Relaxed structures from a DFT study of Al(Me-amd)I2 adsorbed on Al/Cu-terminated η2-CuAl(001) (axes b < c < a)

They can include metastable forms and reference structures, such as a clean host or a free molecule. Learned potentials proposed many of the starting structures, and made any amorphous part.

A slab (Al61C4Cu55H9I2N2), relaxed in rev-vdW-DF2 with the first 80 atoms held:
133
Lattice="11.861 0 0 -5.7262 10.3872 0 0 0 30" pbc="T T F"
Al 3.222 1.439 6
Cu 5.719 1.651 6.026
Al -0.295 3.516 6
Cu 2.202 3.728 6.026
Al 8.048 5.594 6
Cu -1.315 5.806 6.026
Al 4.531 7.671 6
Cu 7.028 7.883 6.026
Al 1.013 9.749 6
Cu 3.511 9.961 6.026
Al 8.217 1.863 6.053
Al 4.699 3.94 6.053
Al 1.182 6.018 6.053
Al -2.335 8.095 6.053
Al 6.008 10.173 6.053
Cu 1.074 1.818 7.314
Cu 9.417 3.895 7.314
Cu 5.9 5.973 7.314
Cu 2.382 8.05 7.314
Cu -1.135 10.128 7.314
Cu 10.333 1.429 7.399
Cu 6.815 3.507 7.399
Cu 3.298 5.584 7.399
Cu -0.219 7.662 7.399
Cu -3.737 9.739 7.399
Al 5.745 1.694 8.638
Al 2.228 3.772 8.638
Al -1.29 5.849 8.638
Al 7.054 7.926 8.638
Al 3.536 10.004 8.638
Al 2.954 0.985 8.86
Al -0.563 3.063 8.86
Al 7.78 5.14 8.86
Al 4.263 7.217 8.86
Al 0.745 9.295 8.86
Al 0.163 0.276 9.083
Al 8.507 2.353 9.083
Al 4.989 4.431 9.083
Al 1.472 6.508 9.083
Al -2.046 8.586 9.083
Cu 7.436 0.541 10.321
Cu 3.919 2.618 10.321
Cu 0.401 4.696 10.321
Cu -3.116 6.773 10.321
Cu 5.227 8.851 10.321
Cu 4.834 0.152 10.406
Cu 1.317 2.229 10.406
Cu -2.201 4.307 10.406
Cu 6.143 6.384 10.406
Cu 2.625 8.462 10.406
Al 9.552 0.107 11.668
Cu 0.189 0.319 11.694
Al 2.686 0.531 11.72
Al 6.035 2.185 11.668
Cu 8.532 2.397 11.694
Al -0.832 2.608 11.72
Al 2.517 4.262 11.668
Cu 5.015 4.474 11.694
Al 7.512 4.686 11.72
Al -1 6.34 11.668
Cu 1.497 6.551 11.694
Al 3.995 6.763 11.72
Al -4.518 8.417 11.668
Cu -2.02 8.629 11.694
Al 0.477 8.841 11.72
Cu 7.404 0.486 12.982
Cu 3.886 2.564 12.982
Cu 0.369 4.641 12.982
Cu -3.148 6.718 12.982
Cu 5.195 8.796 12.982
Cu 4.802 0.097 13.067
Cu 1.284 2.175 13.067
Cu -2.233 4.252 13.067
Cu 6.111 6.33 13.067
Cu 2.593 8.407 13.067
Al 0.214 0.362 14.305
Al 8.557 2.44 14.305
Al 5.04 4.517 14.305
Al 1.523 6.595 14.305
Al -1.995 8.672 14.305
Al -1.228 5.924 14.525
Al 3.572 10.095 14.525
Al 2.964 1.002 14.611
Al 5.764 1.736 14.584
Al 2.255 3.808 14.584
Al 7.057 7.931 14.582
Al -0.567 3.103 14.739
Al 0.783 9.312 14.739
Al 7.836 5.161 14.752
Al 4.254 7.277 14.752
Cu -3.808 9.618 15.894
Cu 10.285 1.25 16.118
Cu 6.73 3.379 16.099
Cu 3.228 5.448 16.099
Cu -2.879 7.208 16.119
Cu -0.353 7.533 16.118
Cu 5.494 9.268 16.119
Cu 7.648 0.991 16.206
Cu 4.21 3.111 16.162
Cu 0.693 5.098 16.206
Cu 3.064 1.172 16.985
Al 8.949 3.072 17.1
Al 5.465 5.236 17.149
Al 1.887 7.242 17.1
Cu -0.416 3.125 17.225
Cu 0.729 9.454 17.225
Cu 7.888 5.347 17.261
Al -1.499 5.438 17.278
Cu 4.392 7.412 17.26
Al 3.277 9.622 17.278
Al 0.631 0.76 17.419
Al -1.847 9.229 17.418
Al 5.45 1.307 17.493
Al 2.031 3.327 17.493
Al 6.986 7.813 17.599
N -2.701 9.156 19.248
N -4.746 10.364 19.248
Al 2.816 0.749 19.3
C -4.219 8.921 19.277
H -1.981 7.244 19.879
H 5.092 10.072 19.879
H -0.415 1.346 20.022
H -0.829 8.596 20.022
C -0.154 0.284 20.145
C -1.885 8.311 20.145
I 5.446 1.375 20.285
I 2.09 3.361 20.281
C 7.212 8.194 20.544
H 7.636 7.179 20.559
H 6.119 8.076 20.559
H 0.081 0.116 21.206
H -2.146 8.436 21.206
H -4.346 8.706 21.476

A slab (Al61C4Cu55H9I2N2), relaxed in rev-vdW-DF2 with the first 80 atoms held:
133
Lattice="11.861 0 0 -5.7262 10.3872 0 0 0 30" pbc="T T F"
Al 3.222 1.439 6
Cu 5.719 1.651 6.026
Al -0.295 3.516 6
Cu 2.202 3.728 6.026
Al 8.048 5.594 6
Cu -1.315 5.806 6.026
Al 4.531 7.671 6
Cu 7.028 7.883 6.026
Al 1.013 9.749 6
Cu 3.511 9.961 6.026
Al 8.217 1.863 6.053
Al 4.699 3.94 6.053
Al 1.182 6.018 6.053
Al -2.335 8.095 6.053
Al 6.008 10.173 6.053
Cu 1.074 1.818 7.314
Cu 9.417 3.895 7.314
Cu 5.9 5.973 7.314
Cu 2.382 8.05 7.314
Cu -1.135 10.128 7.314
Cu 10.333 1.429 7.399
Cu 6.815 3.507 7.399
Cu 3.298 5.584 7.399
Cu -0.219 7.662 7.399
Cu -3.737 9.739 7.399
Al 5.745 1.694 8.638
Al 2.228 3.772 8.638
Al -1.29 5.849 8.638
Al 7.054 7.926 8.638
Al 3.536 10.004 8.638
Al 2.954 0.985 8.86
Al -0.563 3.063 8.86
Al 7.78 5.14 8.86
Al 4.263 7.217 8.86
Al 0.745 9.295 8.86
Al 0.163 0.276 9.083
Al 8.507 2.353 9.083
Al 4.989 4.431 9.083
Al 1.472 6.508 9.083
Al -2.046 8.586 9.083
Cu 7.436 0.541 10.321
Cu 3.919 2.618 10.321
Cu 0.401 4.696 10.321
Cu -3.116 6.773 10.321
Cu 5.227 8.851 10.321
Cu 4.834 0.152 10.406
Cu 1.317 2.229 10.406
Cu -2.201 4.307 10.406
Cu 6.143 6.384 10.406
Cu 2.625 8.462 10.406
Al 9.552 0.107 11.668
Cu 0.189 0.319 11.694
Al 2.686 0.531 11.72
Al 6.035 2.185 11.668
Cu 8.532 2.397 11.694
Al -0.832 2.608 11.72
Al 2.517 4.262 11.668
Cu 5.015 4.474 11.694
Al 7.512 4.686 11.72
Al -1 6.34 11.668
Cu 1.497 6.551 11.694
Al 3.995 6.763 11.72
Al -4.518 8.417 11.668
Cu -2.02 8.629 11.694
Al 0.477 8.841 11.72
Cu 7.404 0.486 12.982
Cu 3.886 2.564 12.982
Cu 0.369 4.641 12.982
Cu -3.148 6.718 12.982
Cu 5.195 8.796 12.982
Cu 4.802 0.097 13.067
Cu 1.284 2.175 13.067
Cu -2.233 4.252 13.067
Cu 6.111 6.33 13.067
Cu 2.593 8.407 13.067
Al 0.214 0.362 14.305
Al 8.557 2.44 14.305
Al 5.04 4.517 14.305
Al 1.523 6.595 14.305
Al -1.995 8.672 14.305
Al 2.28 3.842 14.54
Al -1.254 5.917 14.536
Al 7.095 7.994 14.536
Al 3.582 10.057 14.544
Al 5.755 1.749 14.573
Al 2.959 1.05 14.746
Al 4.305 7.259 14.744
Al 0.767 9.324 14.704
Al -0.53 3.118 14.758
Al 7.816 5.185 14.759
Cu -0.273 7.516 16.039
Cu 7.694 0.998 16.127
Cu 10.254 1.295 16.071
Cu 6.736 3.36 16.099
Cu 3.19 5.476 16.085
Cu -3.81 9.603 16.071
Cu 4.223 3.057 16.227
Cu 0.669 5.138 16.17
Cu -2.836 7.238 16.205
Cu 5.477 9.316 16.194
Al 5.419 5.217 17.04
Al 0.611 1.014 17.108
Al 8.947 3.082 17.118
Al -1.565 9.357 17.084
Cu 0.858 9.47 17.143
Cu 3.081 1.148 17.235
Cu 4.32 7.423 17.24
Cu -0.454 3.229 17.264
Al 2.031 3.397 17.327
Cu 7.886 5.32 17.252
Al -1.493 5.484 17.331
Al 6.817 7.57 17.316
Al 1.852 7.2 17.352
Al 3.316 9.688 17.446
Al 5.612 1.35 17.614
H 6.767 3.56 19.334
Al 0.954 9.41 19.444
N 5.678 1.783 19.555
H 5.029 3.835 19.599
C 5.89 3.198 19.887
I 8.999 0.151 20.248
I 1.311 6.824 20.192
C 5.045 1.038 20.478
N -0.491 10.1 20.494
H 6.09 3.335 20.959
H -2.428 9.389 21.022
H -1.106 8.208 21.154
H 3.971 2.727 21.312
C -1.372 9.26 21.309
H 3.111 1.177 21.356
C 4.098 1.653 21.471
H -1.27 9.481 22.384
H 4.423 1.476 22.508

A slab (Al61C4Cu55H9I2N2), relaxed in rev-vdW-DF2 with the first 80 atoms held:
133
Lattice="11.861 0 0 -5.7262 10.3872 0 0 0 30" pbc="T T F"
Al 3.222 1.439 6
Cu 5.719 1.651 6.026
Al -0.295 3.516 6
Cu 2.202 3.728 6.026
Al 8.048 5.594 6
Cu -1.315 5.806 6.026
Al 4.531 7.671 6
Cu 7.028 7.883 6.026
Al 1.013 9.749 6
Cu 3.511 9.961 6.026
Al 8.217 1.863 6.053
Al 4.699 3.94 6.053
Al 1.182 6.018 6.053
Al -2.335 8.095 6.053
Al 6.008 10.173 6.053
Cu 1.074 1.818 7.314
Cu 9.417 3.895 7.314
Cu 5.9 5.973 7.314
Cu 2.382 8.05 7.314
Cu -1.135 10.128 7.314
Cu 10.333 1.429 7.399
Cu 6.815 3.507 7.399
Cu 3.298 5.584 7.399
Cu -0.219 7.662 7.399
Cu -3.737 9.739 7.399
Al 5.745 1.694 8.638
Al 2.228 3.772 8.638
Al -1.29 5.849 8.638
Al 7.054 7.926 8.638
Al 3.536 10.004 8.638
Al 2.954 0.985 8.86
Al -0.563 3.063 8.86
Al 7.78 5.14 8.86
Al 4.263 7.217 8.86
Al 0.745 9.295 8.86
Al 0.163 0.276 9.083
Al 8.507 2.353 9.083
Al 4.989 4.431 9.083
Al 1.472 6.508 9.083
Al -2.046 8.586 9.083
Cu 7.436 0.541 10.321
Cu 3.919 2.618 10.321
Cu 0.401 4.696 10.321
Cu -3.116 6.773 10.321
Cu 5.227 8.851 10.321
Cu 4.834 0.152 10.406
Cu 1.317 2.229 10.406
Cu -2.201 4.307 10.406
Cu 6.143 6.384 10.406
Cu 2.625 8.462 10.406
Al 9.552 0.107 11.668
Cu 0.189 0.319 11.694
Al 2.686 0.531 11.72
Al 6.035 2.185 11.668
Cu 8.532 2.397 11.694
Al -0.832 2.608 11.72
Al 2.517 4.262 11.668
Cu 5.015 4.474 11.694
Al 7.512 4.686 11.72
Al -1 6.34 11.668
Cu 1.497 6.551 11.694
Al 3.995 6.763 11.72
Al -4.518 8.417 11.668
Cu -2.02 8.629 11.694
Al 0.477 8.841 11.72
Cu 7.404 0.486 12.982
Cu 3.886 2.564 12.982
Cu 0.369 4.641 12.982
Cu -3.148 6.718 12.982
Cu 5.195 8.796 12.982
Cu 4.802 0.097 13.067
Cu 1.284 2.175 13.067
Cu -2.233 4.252 13.067
Cu 6.111 6.33 13.067
Cu 2.593 8.407 13.067
Al 0.214 0.362 14.305
Al 8.557 2.44 14.305
Al 5.04 4.517 14.305
Al 1.523 6.595 14.305
Al -1.995 8.672 14.305
Al 5.784 1.792 14.494
Al 2.265 3.84 14.537
Al -1.248 5.914 14.534
Al 7.088 8.01 14.527
Al 3.569 10.024 14.585
Al 4.311 7.24 14.728
Al 0.744 9.336 14.71
Al 2.991 1.035 14.751
Al -0.533 3.119 14.767
Al 7.811 5.192 14.764
Cu 7.722 0.964 16.129
Cu 10.245 1.294 16.076
Cu 6.729 3.363 16.082
Cu 3.188 5.465 16.076
Cu -0.304 7.518 16.061
Cu -3.794 9.59 16.082
Cu 4.176 3.065 16.176
Cu 0.659 5.15 16.191
Cu -2.861 7.208 16.158
Cu 5.451 9.326 16.214
Al 0.615 1.025 17.06
Al 8.932 3.083 17.118
Al 5.397 5.177 17.093
Cu 0.855 9.437 17.147
Cu 3.065 1.132 17.248
Al 5.507 1.25 17.224
Cu 4.316 7.411 17.205
Cu -0.473 3.232 17.274
Al 2.01 3.398 17.327
Cu 7.862 5.303 17.271
Al -1.514 5.493 17.337
Al 6.804 7.55 17.281
Al -1.646 9.221 17.343
Al 1.864 7.189 17.352
Al 3.279 9.669 17.636
Al 0.762 9.201 19.432
H 5.484 9.278 19.414
H 11.332 0.664 19.542
N 3.617 10.217 19.508
C 5.037 10.163 19.886
I -1.815 8.782 20.191
C 8.548 0.54 20.33
I 1.758 6.846 20.259
N 7.238 0.276 20.414
H 6.382 2.205 20.758
H 10.135 1.916 20.863
H 5.16 10.067 20.975
H 5.344 0.816 21.137
H 8.493 2.546 21.084
C 6.375 1.185 21.178
C 9.121 1.649 21.174
H 6.676 1.238 22.236
H 9.138 1.374 22.242

A slab (Al61C4Cu55H9I2N2), relaxed in rev-vdW-DF2 with the first 80 atoms held:
133
Lattice="11.861 0 0 -5.7262 10.3872 0 0 0 30" pbc="T T F"
Al 3.222 1.439 6
Cu 5.719 1.651 6.026
Al -0.295 3.516 6
Cu 2.202 3.728 6.026
Al 8.048 5.594 6
Cu -1.315 5.806 6.026
Al 4.531 7.671 6
Cu 7.028 7.883 6.026
Al 1.013 9.749 6
Cu 3.511 9.961 6.026
Al 8.217 1.863 6.053
Al 4.699 3.94 6.053
Al 1.182 6.018 6.053
Al -2.335 8.095 6.053
Al 6.008 10.173 6.053
Cu 1.074 1.818 7.314
Cu 9.417 3.895 7.314
Cu 5.9 5.973 7.314
Cu 2.382 8.05 7.314
Cu -1.135 10.128 7.314
Cu 10.333 1.429 7.399
Cu 6.815 3.507 7.399
Cu 3.298 5.584 7.399
Cu -0.219 7.662 7.399
Cu -3.737 9.739 7.399
Al 5.745 1.694 8.638
Al 2.228 3.772 8.638
Al -1.29 5.849 8.638
Al 7.054 7.926 8.638
Al 3.536 10.004 8.638
Al 2.954 0.985 8.86
Al -0.563 3.063 8.86
Al 7.78 5.14 8.86
Al 4.263 7.217 8.86
Al 0.745 9.295 8.86
Al 0.163 0.276 9.083
Al 8.507 2.353 9.083
Al 4.989 4.431 9.083
Al 1.472 6.508 9.083
Al -2.046 8.586 9.083
Cu 7.436 0.541 10.321
Cu 3.919 2.618 10.321
Cu 0.401 4.696 10.321
Cu -3.116 6.773 10.321
Cu 5.227 8.851 10.321
Cu 4.834 0.152 10.406
Cu 1.317 2.229 10.406
Cu -2.201 4.307 10.406
Cu 6.143 6.384 10.406
Cu 2.625 8.462 10.406
Al 9.552 0.107 11.668
Cu 0.189 0.319 11.694
Al 2.686 0.531 11.72
Al 6.035 2.185 11.668
Cu 8.532 2.397 11.694
Al -0.832 2.608 11.72
Al 2.517 4.262 11.668
Cu 5.015 4.474 11.694
Al 7.512 4.686 11.72
Al -1 6.34 11.668
Cu 1.497 6.551 11.694
Al 3.995 6.763 11.72
Al -4.518 8.417 11.668
Cu -2.02 8.629 11.694
Al 0.477 8.841 11.72
Cu 7.404 0.486 12.982
Cu 3.886 2.564 12.982
Cu 0.369 4.641 12.982
Cu -3.148 6.718 12.982
Cu 5.195 8.796 12.982
Cu 4.802 0.097 13.067
Cu 1.284 2.175 13.067
Cu -2.233 4.252 13.067
Cu 6.111 6.33 13.067
Cu 2.593 8.407 13.067
Al 0.214 0.362 14.305
Al 8.557 2.44 14.305
Al 5.04 4.517 14.305
Al 1.523 6.595 14.305
Al -1.995 8.672 14.305
Al 5.779 1.761 14.538
Al 2.268 3.842 14.533
Al -1.246 5.899 14.544
Al 3.591 10.078 14.537
Al 7.069 7.988 14.56
Al -0.522 3.099 14.744
Al 7.801 5.169 14.702
Al 4.267 7.281 14.745
Al 2.986 1.035 14.764
Al 0.78 9.348 14.759
Cu 6.769 3.355 16.038
Cu 10.216 1.322 16.094
Cu 3.224 5.446 16.074
Cu -2.855 7.228 16.122
Cu -0.299 7.521 16.075
Cu -3.824 9.596 16.101
Cu 7.698 0.98 16.161
Cu 4.197 3.082 16.206
Cu 0.644 5.154 16.192
Cu 5.517 9.296 16.23
Al 0.578 1.039 17.084
Al 5.476 5.191 17.082
Cu 7.899 5.298 17.138
Al 1.915 7.242 17.111
Al -1.593 9.335 17.075
Cu -0.515 3.253 17.238
Cu 4.382 7.375 17.238
Cu 3.053 1.167 17.259
Al 5.546 1.34 17.341
Al 1.979 3.406 17.306
Cu 0.853 9.462 17.266
Al 3.328 9.631 17.32
Al 8.862 3.022 17.428
Al -1.524 5.501 17.439
Al 6.89 7.581 17.518
Al 7.996 5.602 19.445
H -3.084 9.135 19.482
N 7.27 7.672 19.553
H -4.689 9.806 19.821
C -4.021 8.948 20.021
I 8.278 2.745 20.134
I -1.417 6.249 20.311
C 6.245 7.161 20.331
H 4.171 7.603 20.437
H 4.387 5.13 20.499
N 6.374 5.864 20.5
H 5.217 9.028 20.637
C 5.115 7.965 20.879
H 5.646 3.997 21.073
C 5.321 5.044 21.08
H -3.794 8.904 21.098
H 5.037 7.841 21.971
H 5.115 5.346 22.119

A slab (Al61C4Cu55H9I2N2), relaxed in rev-vdW-DF2 with the first 80 atoms held:
133
Lattice="11.861 0 0 -5.7262 10.3872 0 0 0 30" pbc="T T F"
Al 3.222 1.439 6
Cu 5.719 1.651 6.026
Al -0.295 3.516 6
Cu 2.202 3.728 6.026
Al 8.048 5.594 6
Cu -1.315 5.806 6.026
Al 4.531 7.671 6
Cu 7.028 7.883 6.026
Al 1.013 9.749 6
Cu 3.511 9.961 6.026
Al 8.217 1.863 6.053
Al 4.699 3.94 6.053
Al 1.182 6.018 6.053
Al -2.335 8.095 6.053
Al 6.008 10.173 6.053
Cu 1.074 1.818 7.314
Cu 9.417 3.895 7.314
Cu 5.9 5.973 7.314
Cu 2.382 8.05 7.314
Cu -1.135 10.128 7.314
Cu 10.333 1.429 7.399
Cu 6.815 3.507 7.399
Cu 3.298 5.584 7.399
Cu -0.219 7.662 7.399
Cu -3.737 9.739 7.399
Al 5.745 1.694 8.638
Al 2.228 3.772 8.638
Al -1.29 5.849 8.638
Al 7.054 7.926 8.638
Al 3.536 10.004 8.638
Al 2.954 0.985 8.86
Al -0.563 3.063 8.86
Al 7.78 5.14 8.86
Al 4.263 7.217 8.86
Al 0.745 9.295 8.86
Al 0.163 0.276 9.083
Al 8.507 2.353 9.083
Al 4.989 4.431 9.083
Al 1.472 6.508 9.083
Al -2.046 8.586 9.083
Cu 7.436 0.541 10.321
Cu 3.919 2.618 10.321
Cu 0.401 4.696 10.321
Cu -3.116 6.773 10.321
Cu 5.227 8.851 10.321
Cu 4.834 0.152 10.406
Cu 1.317 2.229 10.406
Cu -2.201 4.307 10.406
Cu 6.143 6.384 10.406
Cu 2.625 8.462 10.406
Al 9.552 0.107 11.668
Cu 0.189 0.319 11.694
Al 2.686 0.531 11.72
Al 6.035 2.185 11.668
Cu 8.532 2.397 11.694
Al -0.832 2.608 11.72
Al 2.517 4.262 11.668
Cu 5.015 4.474 11.694
Al 7.512 4.686 11.72
Al -1 6.34 11.668
Cu 1.497 6.551 11.694
Al 3.995 6.763 11.72
Al -4.518 8.417 11.668
Cu -2.02 8.629 11.694
Al 0.477 8.841 11.72
Cu 7.404 0.486 12.982
Cu 3.886 2.564 12.982
Cu 0.369 4.641 12.982
Cu -3.148 6.718 12.982
Cu 5.195 8.796 12.982
Cu 4.802 0.097 13.067
Cu 1.284 2.175 13.067
Cu -2.233 4.252 13.067
Cu 6.111 6.33 13.067
Cu 2.593 8.407 13.067
Al 0.214 0.362 14.305
Al 8.557 2.44 14.305
Al 5.04 4.517 14.305
Al 1.523 6.595 14.305
Al -1.995 8.672 14.305
Al 5.788 1.79 14.516
Al 2.258 3.843 14.52
Al -1.248 5.937 14.53
Al 3.567 10.054 14.543
Al 4.26 7.216 14.624
Al 7.086 7.952 14.572
Al 2.997 1.031 14.752
Al -0.532 3.117 14.773
Al 7.826 5.169 14.752
Al 0.759 9.371 14.841
Cu 3.213 5.432 16.014
Cu 10.231 1.285 16.104
Cu 6.677 3.405 16.111
Cu -0.273 7.508 16.094
Cu 5.506 9.303 16.076
Cu -3.816 9.601 16.062
Cu 7.695 0.964 16.168
Cu 4.164 3.059 16.155
Cu 0.656 5.145 16.206
Cu -2.901 7.234 16.216
Cu 4.34 7.395 17.002
Al 0.583 0.983 17.137
Al 8.888 3.095 17.112
Al -1.601 9.295 17.109
Cu 3.051 1.14 17.254
Al 5.529 1.313 17.294
Cu -0.49 3.223 17.274
Al 2.005 3.4 17.315
Cu 7.789 5.338 17.253
Al -1.563 5.474 17.295
Al 5.292 5.146 17.405
Al 1.893 7.121 17.362
Cu 0.874 9.421 17.41
Al 3.373 9.641 17.398
Al 6.749 7.604 17.496
N 1.982 7.397 19.328
Al 3.956 7.61 19.332
C 1.738 8.895 19.274
N 3.163 9.431 19.35
H 8.543 1.092 19.84
H 0.04 6.667 19.832
H 10.198 0.491 20.105
I 4.519 4.962 20.133
H 1.391 5.532 20.07
C 9.135 0.225 20.188
C 1.091 6.585 20.167
I 6.558 8.474 20.163
H 6.455 0.104 20.328
H -0.158 8.963 20.31
C 0.846 9.401 20.388
H 8.905 0.046 21.249
H 1.143 6.862 21.231
H 1.253 9.152 21.388

A slab (Al61C4Cu55H9I2N2), relaxed in rev-vdW-DF2 with the first 80 atoms held:
133
Lattice="11.861 0 0 -5.7262 10.3872 0 0 0 30" pbc="T T F"
Al 3.222 1.439 6
Cu 5.719 1.651 6.026
Al -0.295 3.516 6
Cu 2.202 3.728 6.026
Al 8.048 5.594 6
Cu -1.315 5.806 6.026
Al 4.531 7.671 6
Cu 7.028 7.883 6.026
Al 1.013 9.749 6
Cu 3.511 9.961 6.026
Al 8.217 1.863 6.053
Al 4.699 3.94 6.053
Al 1.182 6.018 6.053
Al -2.335 8.095 6.053
Al 6.008 10.173 6.053
Cu 1.074 1.818 7.314
Cu 9.417 3.895 7.314
Cu 5.9 5.973 7.314
Cu 2.382 8.05 7.314
Cu -1.135 10.128 7.314
Cu 10.333 1.429 7.399
Cu 6.815 3.507 7.399
Cu 3.298 5.584 7.399
Cu -0.219 7.662 7.399
Cu -3.737 9.739 7.399
Al 5.745 1.694 8.638
Al 2.228 3.772 8.638
Al -1.29 5.849 8.638
Al 7.054 7.926 8.638
Al 3.536 10.004 8.638
Al 2.954 0.985 8.86
Al -0.563 3.063 8.86
Al 7.78 5.14 8.86
Al 4.263 7.217 8.86
Al 0.745 9.295 8.86
Al 0.163 0.276 9.083
Al 8.507 2.353 9.083
Al 4.989 4.431 9.083
Al 1.472 6.508 9.083
Al -2.046 8.586 9.083
Cu 7.436 0.541 10.321
Cu 3.919 2.618 10.321
Cu 0.401 4.696 10.321
Cu -3.116 6.773 10.321
Cu 5.227 8.851 10.321
Cu 4.834 0.152 10.406
Cu 1.317 2.229 10.406
Cu -2.201 4.307 10.406
Cu 6.143 6.384 10.406
Cu 2.625 8.462 10.406
Al 9.552 0.107 11.668
Cu 0.189 0.319 11.694
Al 2.686 0.531 11.72
Al 6.035 2.185 11.668
Cu 8.532 2.397 11.694
Al -0.832 2.608 11.72
Al 2.517 4.262 11.668
Cu 5.015 4.474 11.694
Al 7.512 4.686 11.72
Al -1 6.34 11.668
Cu 1.497 6.551 11.694
Al 3.995 6.763 11.72
Al -4.518 8.417 11.668
Cu -2.02 8.629 11.694
Al 0.477 8.841 11.72
Cu 7.404 0.486 12.982
Cu 3.886 2.564 12.982
Cu 0.369 4.641 12.982
Cu -3.148 6.718 12.982
Cu 5.195 8.796 12.982
Cu 4.802 0.097 13.067
Cu 1.284 2.175 13.067
Cu -2.233 4.252 13.067
Cu 6.111 6.33 13.067
Cu 2.593 8.407 13.067
Al 0.214 0.362 14.305
Al 8.557 2.44 14.305
Al 5.04 4.517 14.305
Al 1.523 6.595 14.305
Al -1.995 8.672 14.305
Al 2.279 3.847 14.542
Al -1.252 5.913 14.533
Al 7.095 8.007 14.542
Al 5.723 1.755 14.551
Al 0.734 9.276 14.621
Al 3.6 10.014 14.551
Al 2.942 1.039 14.74
Al 4.316 7.232 14.74
Al -0.538 3.116 14.76
Al 7.815 5.188 14.76
Cu 7.654 0.91 15.896
Cu 10.22 1.299 16.048
Cu 6.756 3.345 16.049
Cu 3.161 5.486 16.107
Cu -0.318 7.495 16.055
Cu -3.757 9.571 16.107
Cu 4.213 3.066 16.229
Cu 0.635 5.121 16.195
Cu -2.857 7.183 16.194
Cu 5.478 9.324 16.229
Cu 0.821 9.424 17.002
Al 0.618 0.982 17.084
Al 5.388 5.17 17.084
Cu 3.148 1.12 17.22
Cu 4.287 7.452 17.22
Cu -0.521 3.16 17.268
Al 1.997 3.362 17.303
Cu 7.845 5.224 17.268
Al -1.59 5.341 17.285
Al 6.807 7.527 17.303
Al 1.818 7.23 17.411
Al -1.581 9.238 17.412
Al 5.707 1.341 17.459
Al 8.734 2.739 17.535
Al 3.245 9.8 17.458
N 8.634 0.229 19.262
N 6.585 1.439 19.263
C 8.106 1.674 19.253
Al 1.068 9.841 19.316
H 10.666 0.529 19.852
H 5.866 3.363 19.853
H 4.732 2.006 20.073
H 4.3 9.267 20.072
C 5.788 2.303 20.156
I 1.791 7.215 20.223
I -1.583 9.206 20.222
C 4.05 10.335 20.155
C 8.56 2.442 20.487
H 9.653 2.561 20.474
H 8.136 3.457 20.475
H 9.557 0.162 21.211
H 6.082 2.215 21.212
H 8.276 1.963 21.442
